r²SCAN+rVV10 gives the lead titanium oxide Pb2Ti3O8 (space group C2/m) a ρ of 6.44 g/cm^3, a formation energy with respect to competing phases of 39 meV/atom and a cohesive energy per atom of 6.11 eV/atom. r2SCAN meta-GGA gives the lithium platinum boride Li2Pt3B (space group P4_332) a ρ of 12.95 g/cm^3, a formation energy with respect to competing phases of -2 meV/atom, a cohesive energy per atom of 4.99 eV/atom and a DOS at EF of 0.31 per eV per atom.